With DFT-HSE06, we obtain for a cadmium atom occupying a gallium lattice site in Ga3O14SbSi2Sr3 [P321, no. 150] (sublattice concentration 1/6) a substitution energy of 5.15 eV.

With PBEsol+D3, we obtain for an arsenic atom occupying a tellurium lattice site (next to 2 Cd and 2 Zn) in CdSeTe2Zn2 [Cm, no. 8] (sublattice concentration 1/12) (remark: doubtful: it includes the strain energy of another functional's geometry) a substitution energy of 1.02 eV.

With r2SCAN+rVV10, we obtain for a cadmium atom occupying a silver lattice site in AgMg4Pt2 [R-3m, no. 166] (sublattice concentration 1/4) a substitution energy of 0.02 eV.

With PET-MAD-S 1.6 (machine-learned potential), we obtain for an indium atom occupying a magnesium lattice site in Mg2Pt9Y [P4/mmm, no. 123] (sublattice concentration 1/4) a substitution energy of 0.68 eV.

Calculations on a molybdenum atom occupying a tin lattice site in S4SnZr [Pmn2_1, no. 31] (sublattice concentration 1/4) with r2SCAN+rVV10 yield a substitution energy of -0.26 eV.

With r2SCAN+D3(BJ), we obtain for Cd substituting for Au (11-fold site) in Au4Ag7 [P-6m2] (1 in 16) a substitution energy of -0.05 eV.

Calculations on a magnesium atom occupying a bismuth lattice site in AuBiOS [Cmme, no. 67] (sublattice concentration 1/8) with DFT-HSE06 yield a substitution energy of -2.23 eV.

Calculations on an indium atom occupying a silver lattice site (site 2 of 3) in Ag5Pd3 [Cmmm, no. 65] (sublattice concentration 1/20) with DFT-PBEsol yield a substitution energy of -1.35 eV.

With DFT-HSE06, we obtain for Cd substituting for In in AuAg2In [I-4m2] (1 in 8) a substitution energy of -0.04 eV.

With r2SCAN+D3(BJ), we obtain for N substituting for S (site 6 of 8) in Hf2ZrTaS8 [Cm] (1 in 16) (remark: doubtful) a substitution energy of 0.41 eV.

With DFT-PBEsol, we obtain for Bi substituting for Ge in Ni5GeSi [P4/mmm] (1 in 4) a substitution energy of 1.89 eV.

With TM, we obtain for a hafnium atom occupying a strontium lattice site in SrAl4O7 (strontium dialuminate) [C2/c, no. 15] (sublattice concentration 1/4) (remark: doubtful: it includes the strain energy of another functional's geometry) a substitution energy of 5.02 eV.

With rVV10, we obtain for an antimony atom occupying a silver lattice site in AgCNO [P2_1/m, no. 11] (sublattice concentration 1/8) a substitution energy of 1.22 eV.

With DFT (LDA), we obtain for a copper atom occupying an aluminum lattice site (site 1 of 2) in D022 titanium trialuminide (sublattice concentration 1/27) (remark: doubtful: it includes the strain energy of another functional's geometry) a substitution energy of 1.14 eV.

Calculations on a lead atom occupying a silver lattice site in AgRbSe2Zn [C2/m, no. 12] (sublattice concentration 1/6) with PET-OMat-S (machine-learned potential) yield a substitution energy of 0.68 eV.

With rev-vdW-DF2, we obtain for a sulfur atom occupying an astatine lattice site (site 3 of 3) in At4Ta [C2/m, no. 12] (sublattice concentration 1/24) (remark: doubtful: it includes the strain energy of another functional's geometry) a substitution energy of -0.20 eV.

With DFT-PBEsol, we obtain for a gallium atom occupying an indium lattice site in AlInScY [P4mm, no. 99] (sublattice concentration 1/8) a substitution energy of -0.15 eV.

With DFT-r2SCAN, we obtain for Ni substituting for In in wurtzite InP [P63mc] (1 in 18) (remark: doubtful) a substitution energy of 1.73 eV.

With r2SCAN+D3(BJ), we obtain for an indium atom occupying a cadmium lattice site in CdFr2Te2 [Ibam, no. 72] (sublattice concentration 1/6) (remark: doubtful: it includes the strain energy of another functional's geometry) a substitution energy of 0.84 eV.

Calculations on a boron atom occupying a carbon lattice site (next to 3 Ta and 3 Ti) in C3TaTi2 [P-3m1, no. 164] (sublattice concentration 1/12) with r2SCAN+SOC yield a substitution energy of 0.63 eV.

Calculations on a lithium atom occupying a germanium lattice site in pyrite-type GeN2 [Pa-3, no. 205] (sublattice concentration 1/8) with DFT-PBEsol yield a substitution energy of 1.89 eV.

With AM05, we obtain for a copper atom occupying a silver lattice site in AgBa4Rh2 [I-42d, no. 122] (sublattice concentration 1/4) (remark: doubtful: it includes the strain energy of another functional's geometry) a substitution energy of 0.72 eV.

Calculations on a lithium atom occupying a ruthenium lattice site in marcasite-type ruthenium dinitride (sublattice concentration 1/8) with DFT-PBEsol yield a substitution energy of -0.50 eV.

With SevenNet-0 (machine-learned potential), we obtain for a platinum atom occupying a palladium lattice site in L12 Pd3V (sublattice concentration 1/24) a substitution energy of -0.37 eV.